{"compound": "PtLaSi", "space_group": "I4₁md", "system": "(001)-plane biaxial strain: -1%", "method": "DFT-LDA", "electronic DOS in a window of about ±0.2 eV centered on the Fermi energy [states/eV per atom]": 0.639, "E_strained − E_unstrained [meV atom⁻¹]": 2.201, "mean in-plane stress σ∥ (positive = tensile) [GPa]": -1.584}
{"compound": "TiTe₃", "space_group": "Cmcm", "method": "HSE06+D3(BJ)", "computed energy band gap [eV]": 0.00}